DFT results

With PBEsol at r2SCAN's lattice, we obtain for silicon incorporated on the zirconium sublattice complexed with nitrogen incorporated on the oxygen sublattice in monoclinic ZrO₂ (P2₁/c, no. 14) (charge +3, at a 3-fold site of O, C1 symmetry) an average N–O bond length over 2 bonds to the defect N of 1.422 Å and an average Si–O bond length over 3 bonds to the defect Si of 1.755 Å.